{"formula": "bare InAs(110)", "case": "reaction Ti(NMe2)4 → Ti(NMe2)3* + NMe2* (dissociative adsorption), 1.57 nm² cell", "xc": "r²SCAN+rVV10", "remark": "this method missed its lab check on barriers; a higher saddle may lie on the way; the saddle covers only a later part of the step; the saddle covers only part of the step", "reverse barrier [eV]": 0.10}
{"formula": "InP", "case": "In-on-P antisite, spin-polarized, total moment 1 μB at charge state -1 and 0 μB at charge state -2", "xc": "DD-r²SCAN", "remark": "such barriers missed their lab check, and real ones can be far lower", "electron capture barrier E_b (classical, CCD, initial charge state q = -1) [eV]": 0.01, "activation barrier for capture of an electron at charge -1, Marcus model [eV]": 0.01, "Marcus-theory energy barrier to hole capture, initial charge -2 [eV]": 1.22}
{"formula": "gallium impurity at the (10-12)[1-210] symmetric tilt boundary in hexagonal close-packed ruthenium", "case": "one solute per 0.69 nm² of boundary area", "xc": "r2SCAN", "remark": "this method missed its lab check", "E_seg,min (from a bulk Ru substitutional site, negative if bound) [eV]": -0.64}
{"formula": "S substituting for Al at the coincidence interface of NiAl(110) with N-terminated wurtzite AlN(000-1)", "case": "one solute atom per 0.93 nm², matched at 8:11 surface cells, rotated by 12.4°, AlN strained by 3.7% and -2.7%", "xc": "PBEsol", "remark": "not checked against measurements; an idealized interface, with no sites tried inside the AlN", "energy of the solute at its most stable segregation site minus that on a substitutional site in bulk NiAl [eV]": -1.77}
{"formula": "Br-Si(100)(2×1) with one Si-Br bond on each dimer atom", "case": "one impact of a neutral 25 eV Cl atom, θ_i = 0°, b = 0.93 Å from Br at +2.1 Å and 0.70 Å from Si at 0 Å relative to the top, T_slab = 0 K, depth positive below the host's top atom and negative above", "xc": "r²SCAN molecular dynamics", "remark": "one trajectory, not a mean", "E_kin of the projectile at 30.4 fs [eV]": 12.23, "E_kin of the projectile at 37.9 fs [eV]": 13.74, "E_kin of the projectile at 76.6 fs [eV]": 1.49, "E_kin of the projectile at 209.7 fs [eV]": 0.48, "E_kin of the projectile at 321 fs [eV]": 1.05, "E_kin of the projectile at 429 fs [eV]": 0.33}
{"formula": "GaN", "case": "As–F defect pair (As_N–F_N), charge +1, spin 1/2, about C1 symmetry, nucleus: N with 4 Ga at 1.92 to 1.96 Å, 3.37 Å from the atom with the most spin, mean of 2 alike", "xc": "HSE06", "remark": "this charge is never the stable one; the sign means little, as η is near 1", "e²Qq/h (¹⁴N) [MHz]": -0.33, "quadrupole asymmetry parameter": 0.98}
{"formula": "reaction Ti(N(CH3)2)3(Cp)* → Ti(CH3NCH2)(N(CH3)2)2(Cp)* + H* on Si-terminated TiSi(210) (axes b < c < a)", "xc": "RPBE//rev-vdW-DF2", "remark": "this method puts whole depositions too far uphill", "reaction energy relative to isolated adsorbed species, without coadsorbate interactions [eV]": 1.12}
{"formula": "isolated slab with 6 metal-atom layers built from bulk ferroelectric Pca21 Hf0.5Zr0.5O2 in the (001) orientation", "case": "P ∥ c, Hf/Zr layer-ordered, 1×2 supercell, passivated by 2 OH⁻ on the +P face and 2 H⁺ on the −P face, 2 Sm_Hf + 1 V_O per 53 Å², dopants in the top cation layer of the −P face", "xc": "PBEsol on r²SCAN+rVV10 geometries", "remark": "not checked against measurements; includes a lasting rearrangement of the host", "E_sol(Sm), bixbyite Sm2O3 consumed, monoclinic HfO2 released [eV per Sm]": -0.509}
{"formula": "diamond-cubic Ge", "sg": "Fd-3m", "case": "Bi on Ge's site next to In on Ge's site, in its lowest form at each charge", "xc": "DD-r²SCAN", "V_rel (q = 0) [Å^3]": 26.8, "dE_f/dε for biaxial strain in the (001) plane, tension positive, q = 0 [meV/%]": -161, "dE_f/dε for uniaxial stress ∥ [110] (ε > 0 in tension, q = 0, min. over orientations) [meV/%]": -84, "maximum ∂E_form/∂ε over orientations, uniaxial tension along [110] with lateral relaxation, charge state 0 [meV/%]": -75}
{"formula": "reactant complex of the gas-phase ligand exchange Zr(N(CH3)2)4 + Al(CH3)3 → Zr(N(CH3)2)3(CH3) + Al(N(CH3)2)(CH3)2", "case": "S = 0", "xc": "PBE0-D3(BJ)//ωB97X-D3(BJ)", "remark": "not checked against measurements", "enthalpy minus the summed enthalpies of the isolated reactants, all at 298 K [kJ/mol]": -120.2}
{"formula": "single Ge adatom on 4H-SiC(0001), with one H on each top Si atom", "xc": "HSE06+D3(BJ)//r²SCAN+rVV10", "remark": "not checked against measurements; the adatom is metastable, as it's lower once it enters or rearranges the surface; it has partly or wholly broken a bond of the surface", "adsorption energy relative to the free atom (negative = bound) [eV]": -1.738}
{"formula": "near-interface Ga vacancy in a pseudomorphic Al0.25Ga0.75N/GaN(0001) heterostructure", "case": "3.5 Å into the Al0.25Ga0.75N from interface 2, the N-face (000-1) of GaN against Al0.25Ga0.75N, site bonded to 4 N", "xc": "r2SCAN", "remark": "one site in one model; the defect moves or rebonds away from this site; includes a wider rearrangement of the stack; a broken-symmetry spin state; the same calculation in HSE06 missed its lab check", "Hubbard U of the defect level, U_eff, with q = +2 as the middle charge state [eV]": -0.80, "Hubbard U of the defect level, U_eff, with q = +1 as the middle charge state [eV]": 0.40}
{"formula": "(110)-oriented AlAs surface, otherwise free of adsorbates", "case": "reaction SiH3* → SiH2* + H* (decomposition of an adsorbed fragment; the group's H moves to a surface Al atom that is two bonds from its site, and its Si atom bonds to a surface As atom that is three or more bonds from its site) at two bonded surface atoms (Al-SiH3 and As-H), computational cell spanning 1.36 nm^2", "xc": "RPBE//r²SCAN+rVV10", "remark": "not checked against measurements", "ΔE [eV]": 0.21, "reaction energy (to the product, at the best site found) [eV]": 0.04}
{"formula": "hexagonal GeO2", "case": "S substitutional on O, spin-polarized, total moment 1 μB at charge state +1 and 0 μB at charge state 0", "xc": "HSE06", "remark": "the same atoms are lower as another defect; such values missed their lab check", "free-to-bound emission linewidth at 0 K (electron capture in charge state +1) [eV]": 0.52, "full width at half maximum of the emission band at 0 K for hole capture at charge 0 [eV]": 0.49}
{"formula": "α-Ga2O3 (R-3c) with Ti/(Ti+Ga) = 6.25% (2.6×10²¹ cm⁻³)", "case": "neutral dopants repeated periodically, r2SCAN lattice constants of the undoped host, site symmetry 1, SOC neglected", "xc": "TASK on r²SCAN geometries", "remark": "not checked against measurements; another form is close in energy, and other methods may prefer it", "mean energy of the second-lowest majority-spin Ti d level in the conduction band relative to the VBM [eV]": 7.34, "second-lowest majority-spin Ti d resonant band minimum in the conduction band relative to the VBM [eV]": 6.92, "highest energy of the second majority-spin Ti d-like level from the bottom in the conduction band above the top of the valence band [eV]": 7.95, "occupancy of the second-lowest spin-majority Ti d band inside the conduction band [%]": 0.0, "localisation on Ti of the next-to-lowest majority-spin Ti d level in the conduction band [%]": 55}
{"formula": "RuSi", "sg": "Pm-3m, no. 221", "case": "one Br atom captured by the Ru monovacancy, Br with 8 Si and 4 Ru neighbors", "xc": "r²SCAN+rVV10 on rescaled r²SCAN geometries", "remark": "not checked against measurements; the small cell strains the interstitial, raising its energy", "binding energy E_b between the vacancy and the Br interstitial (zero-point vibrations omitted, positive if binding is favourable) [eV]": 5.12, "trapping energy of interstitial bromine at the vacancy (positive if trapping is favourable, including r2SCAN zero-point energy) [eV]": 5.13}
{"formula": "O vacancy with added H near the interface of Al2O3 on GaAs(001) terminated by As", "case": "located 1.8 Å into the amorphous Al2O3 film from interface 1, the upper As-terminated (001) GaAs surface", "xc": "r2SCAN", "remark": "one site in one model; shallow levels aren't counted", "equilibrium charge state with E_F = E_VBM of GaAs [e]": 1, "stable charge state for the Fermi level at the GaAs conduction band minimum [e]": -1}
{"formula": "H_i defect in amorphous In-Hf-Zn oxide, cation ratio In:Hf:Zn = 3:1:2", "case": "number of atoms: 145, sample index: 6, Fermi level: CBM, reference: ½H2", "xc": "r2SCAN", "remark": "a learned potential made the glass; the activation energy is too high, to judge by measurements on In-Ga-Zn oxides; corrected for the glass's own relaxation", "E_f + E_m (lowest formation energy, long-range migration barrier), q = +1 [eV]": 0.31}
{"formula": "gaseous ZrCl4(PMe3)", "case": "name: tetrachloro(trimethylphosphine)zirconium", "xc": "binary-encounter-Bethe (BEB) theory on G0W0 levels//ωB97X-D3(BJ)", "remark": "not checked against measurements", "electron-impact TICS at 10 eV [Å²]": 0.0486, "electron-impact TICS at 12 eV [Å²]": 0.667, "electron-impact TICS at 15 eV [Å²]": 4.68, "electron-impact TICS at 20 eV [Å²]": 12.4, "electron-impact TICS at 30 eV [Å²]": 22.5, "electron-impact TICS at 50 eV [Å²]": 30.2}
{"formula": "N on O's site near the interface of amorphous Al2O3 on amorphous InGa3Zn2O8", "case": "6.3 Å into the amorphous InGa3Zn2O8 from interface 1, at a site bonded to 1 Ga + 2 In + 1 Zn", "xc": "HSE06", "remark": "one site in one model; a metastable level; the glass itself may hold the carrier; this method missed its lab check; includes rebonding", "energy of the vertical 0 → -1 charge transition level measured from the valence band edge of amorphous InGa3Zn2O8 [eV]": 3.47, "E_rel (q: 0 → -1, after the vertical transition) [eV]": 1.48, "energy of the vertical -1 → 0 charge transition level measured from the valence band edge of amorphous InGa3Zn2O8 [eV]": 0.75, "E_rel (q: -1 → 0, after the vertical transition) [eV]": 1.24, "mass-weighted structural difference between the equilibrium geometries in charge states 0 and -1 [amu^½ Å]": 7.9}
{"formula": "the gas-phase ligand exchange Al(CH3CH(CH3)O)(CH3)2 + GeH4 → AlH(CH3CH(CH3)O)(CH3) + GeH3CH3", "xc": "PW6B95-D3(BJ)//ωB97X-D3(BJ)", "remark": "not checked against measurements", "Δ‡H at 298 K (singlet PES, referenced to separated reactants) [kJ/mol]": 117.2}
{"formula": "bare bixbyite In2O3(111)", "case": "O atom (bonded to H and C, and to In of the surface; donating an H bond to O) of intact adsorbed MeOH, coverage 0.56 per nm²", "xc": "r²SCAN ΔSCF on r²SCAN+rVV10 geometries", "remark": "not checked against measurements", "shift in oxygen 1s binding energy from that of oxygen bonded to hydrogen and carbon in methanol vapour [eV]": -0.84, "initial-state part of the O 1s shift (relative to O bonded to H and C in gaseous MeOH) [eV]": 1.34, "final-state (screening) part of the O 1s shift (relative to O bonded to H and C in gaseous MeOH) [eV]": -2.18}
{"formula": "amorphous In-Ga-Zn oxide (In:Ga:Zn = 1:4:1)", "case": "O atom (of a hydroxyl; neighbours Zn at 1.91 Å (which has 4 O), In at 2.18 Å (6 O); H at 0.973 Å; 0.97 Å from the defect) at interstitial H (charge +1; as a hydroxyl; nearest metals Zn at 2.4 Å, Ga at 2.6 Å, In at 2.7 Å, Ga at 2.9 Å and Ga at 3.3 Å)", "xc": "LAK on r²SCAN geometries", "remark": "such values missed their lab check; a learned potential made the glass", "oxygen-17 quadrupolar coupling C_Q [MHz]": -6.42, "η (EFG)": 0.66}
{"formula": "underdense amorphous InGaZnO4 of density 5.24 g/cm³", "case": "O atom (bonded to 1 In, 1 Ga and 1 Zn; 2.41 Å from the defect) at an O vacancy with one H 3.7 Å away (charge -1; as H on metal; the missing O was bonded to 1 In and 2 Zn; the metals nearest to the vacant site are In at 1.7 Å, Zn at 1.8 Å, Zn at 1.9 Å, Zn at 2.5 Å and Zn at 3.2 Å)", "xc": "HSE06 on r²SCAN geometries", "remark": "such values missed their lab check; a learned potential made the glass; metals trap two of the electrons, and in HSE06 such forms are almost never as stable as charge +1", "oxygen-17 quadrupolar coupling C_Q [MHz]": 5.03}
{"formula": "reaction AlH3(N(CH3)3)* → AlH3* + N(CH3)3* on Al/Ni-terminated NiAl(110) precovered with 1.2 iPr-amd per nm²", "case": "1.64 nm² cell, iPr-amd: N,N'-diisopropylacetamidinate", "xc": "r²SCAN+rVV10//rev-vdW-DF2", "remark": "the same calculation in rev-vdW-DF2 missed its lab check on clean surfaces' barriers; only an estimate, as no saddle converged", "forward barrier E_a,fwd, referenced to the adsorbed reactant [eV]": 0.87, "energy of the activated complex relative to the reactant in the gas phase [eV]": -1.06}
{"formula": "the reaction RhCl(CO)2* → RhCl(CO)* + CO* on Rh(111) precovered with 15.9 Zn per nm²", "case": "1.01 nm² cell", "xc": "harmonic transition-state theory on r²SCAN+rVV10//rev-vdW-DF2", "remark": "the same calculation in rev-vdW-DF2 missed its lab check on clean surfaces' barriers; the slab's lower magnetic state isn't used; may be too fast, as any rise to the separated fragments isn't counted", "log10 of the reaction probability per incident gas molecule at 300 °C": 0.0}
{"formula": "YAG (Y3Al5O12)", "case": "Pd substitutional on Al, site 16a, first shell 6 × O at 1.92 Å on average, μ_i = μ_i(elemental)", "xc": "HSE06", "remark": "a hybrid suits this metal reservoir poorly; not checked against measurements", "formation energy (E_F = E_g/2) [eV]": 7.89, "favored charge state for the Fermi level at the gap center [e]": 0.00, "defect formation energy of the +1 charge state for E_F at the valence band edge [eV]": 5.07, "defect formation energy of the 0 charge state for E_F at the valence band edge [eV]": 7.89, "defect formation energy of the -1 charge state for E_F at the valence band edge [eV]": 11.24, "defect formation energy of the -2 charge state for E_F at the valence band edge [eV]": 16.41}
{"formula": "amorphous Al2O3 layer on the SnO(001) substrate", "case": "O atom (bonded to 1 H at 0.98 Å and 2 Al at 1.78 to 1.94 Å; bonded to the added H; 1.1 Å into the amorphous Al2O3 from the interface) at a regular Sn-Al bond with added H (charge +1; 0.3 Å into the SnO from the interface) in a stack", "xc": "r²SCAN ΔSCF on HSE06+D3(BJ) geometries", "remark": "atoms' shifts narrowly missed their lab check; one small model of the interface; the passivant doesn't stay bonded at the defect; the named bond stays whole, and another breaks", "O 1s BE shift vs. the same atom without the defect [eV]": 1.82}
{"formula": "reaction SiH3N(CH3)2* → N(CH3)2* + SiH3* on Si-terminated PtSi(011) (axes b < a < c) precovered with 3.8 CH3 per nm²", "case": "periodic surface cell of 1.58 square nanometres", "xc": "harmonic transition-state theory on RPBE//rev-vdW-DF2", "remark": "may be too fast, as any rise to the separated fragments isn't counted; the reactant is unbound in this method, so this means little", "log10 of the rate constant of the forward reaction in s⁻¹ at 200 °C": 7.8, "log10 of the rate constant of the forward reaction in s⁻¹ at 300 °C": 8.6, "log10 of the rate constant of the forward reaction in s⁻¹ at 400 °C": 9.1}
{"formula": "monoclinic HfO2(001) sandwiched between Ti3AlC(001) electrodes", "case": "Al atom (bonded to 1 O at 1.86 Å and 6 Ti at 2.73 to 3.18 Å; 2.8 Å from the defect's centre; in the electrode's outer plane) at Si on Ti's site (in the electrode's outer plane) in a stack", "xc": "PBEsol ΔSCF on r²SCAN geometries", "remark": "atoms' shifts narrowly missed their lab check; one small model of the interface; atoms move off their sites; the stack's own moments are left out", "Al 2p BE (vs. E_F, calibrated to one measured line) [eV]": 73.30}
{"formula": "amorphous organosilicate dielectric (SiCOH) averaging 0.33 methyl groups per silicon atom (simulated as Si30C10O55H30)", "case": "reaction Si-O + H2S → Si-SH + H-O of one molecule with one Si-O bond, with the unreacted molecule near a typical 1.6 Å bond between the Si to be attacked (4 O neighbors) and the leaving O (2 Si neighbors, bond angle 145°)", "xc": "r²SCAN+rVV10", "remark": "the glass is a bond-switching model", "Si–O distance for the scissile bond (attacked to departing atom) [angstrom]": 1.60, "distance from the molecule-derived S to the attacked Si site [angstrom]": 6.57, "d(S_molecule–H_transferred) [angstrom]": 1.34, "O···H distance (leaving atom to transferred atom) [angstrom]": 4.83}
{"formula": "ordered Ga0.5Al0.5Sb", "sg": "P-4m2, no. 115", "case": "Ba substitutional on Al, alloy with ordered site occupancies", "xc": "HSE06", "remark": "spin-orbit coupling matters here, and is left out; a charge may not be stable; not checked against measurements", "ε(1+/0) − E_v [eV]": 0.35, "E_c − ε(1+/0) [eV]": 0.74, "ε(0/1-) − E_v [eV]": 0.38, "E_c − ε(0/1-) [eV]": 0.71}